First-principles data

Within DD-PBE0 on HSE06 geometries, a pair made of H in an interstitial position and a Zr atom occupying an Al lattice site in α-alumina (charge +1, spin 1/2, about C1 symmetry, nucleus: O with 3 Al at 1.85 to 1.98 Å, 1 Zr at 2.01 Å and 1 H at 2.07 Å, 2.07 Å from the atom with the most spin, mean of 2 alike) (remark: this charge is never the stable one) is found to have a ¹⁷O hyperfine coupling (A_xx + A_yy + A_zz)/3 of -7.90 MHz, an axial component of the ¹⁷O hyperfine tensor, (A∥ − A_iso)/2 of -7.13 MHz, a ¹⁷O quadrupole coupling constant of 2.39 MHz and a spin-up minus spin-down electron count in the atom's Voronoi cell of 0.036 electrons.
A pair made of a Ta atom occupying a Hf lattice site and a Si atom occupying a Hf lattice site in orthorhombic hafnium oxide (HfO₂) (Pca2₁, No. 29) (charge -2, spin 1/2, about C1 symmetry, nucleus: O with 1 Ta at 1.99 Å and 2 Hf at 2.05 to 2.15 Å, 1.99 Å from the atom with the most spin) was studied in PBEsol on HSE06 geometries (remark: the electron may be partly the host's own), where its ¹⁷O hyperfine coupling (A_xx + A_yy + A_zz)/3 equals 2.78 MHz, its axial component of the ¹⁷O hyperfine tensor, (A∥ − A_iso)/2 equals -2.48 MHz, its ¹⁷O quadrupole coupling constant equals 1.52 MHz and its spin-up minus spin-down electron count in the atom's Voronoi cell equals 0.032 electrons.
Within DD-PBE0 on HSE06 geometries, a Mn atom occupying a Zr lattice site in baddeleyite (zirconia) (charge +2, spin 1/2, about C1 symmetry, nucleus: O with 1 Mn at 2.00 Å and 2 Zr at 2.33 to 2.50 Å, 2.0 Å from the atom with the most spin) (remark: the ground state is unsure; may be spin-contaminated) is found to have a ¹⁷O hyperfine coupling (A_xx + A_yy + A_zz)/3 of 54.4 MHz, an axial component of the ¹⁷O hyperfine tensor, (A∥ − A_iso)/2 of 124 MHz, a ¹⁷O quadrupole coupling constant of -13.3 MHz and a spin-up minus spin-down electron count in the atom's Voronoi cell of -0.921 electrons.